Simulation summary

The complex formed by a nitrogen monovacancy and beryllium replacing aluminum in AlN (charge state 0) was studied in r2SCAN meta-GGA (remark: such values missed their lab check, which had only other elements), where its initial-state Al 2p binding-energy shift from the perfect crystal (mean over 3 atoms 2.5 Å from the defect's centre) equals 0.47 eV, its initial-state Al 2p binding-energy shift from the perfect crystal (one atom 2.9 Å from the defect's centre) equals -0.02 eV, its initial-state Al 2p binding-energy shift from the perfect crystal (one atom 3.1 Å from the defect's centre) equals -0.04 eV, its initial-state Al 2p binding-energy shift from the perfect crystal (mean over 2 atoms 3.5 Å from the defect's centre) equals -0.09 eV and its initial-state Al 2p binding-energy shift from the perfect crystal (mean over 2 atoms 3.7 Å from the defect's centre) equals -0.08 eV.